Calculated properties

compound; symmetry; system; theory; result
PbBiO(AsO4); C2/m; (11-1) surface, ending in Pb over O; r2SCAN; outward relaxation of surface Pb atoms relative to the slab center 0.18 Å
Ba3ScBi3; P21/c; (100) face, BaBi-terminated, with Ba beneath; r2SCAN+rVV10; "outward relaxation of surface Bi atoms relative to the slab center -0.11 Å; outward relaxation of surface Ba atoms relative to the slab center -0.20 Å"
Pt2Al; Pnma; (100) face, Al-terminated, with Pt beneath; r2SCAN; outward relaxation of surface Al atoms relative to the slab center -0.29 Å
B11 TiAg; P4/nmm; (101) face, Ag-terminated, with Ti beneath; r2SCAN; outward relaxation of surface Ag atoms relative to the slab center -0.03 Å